Crystal	Space group	Case	Theory	Result
La4 N1 Ni1	Cmc21, #36	(010) slab	r2SCAN	electron work function 2.65 eV
Fe1 Sb1 V1	F-43m, #216	-	r2SCAN	magnetic moment per atom 0.00 μB per atom
Al4 Zr1	Cmmm, #65	-	r2SCAN	cell volume per atom 16.9 Å³ per atom
Ge3 Sr5	I4/mcm, #140	(112) slab, alternative termination	PBE	specific surface energy 0.57 J/m2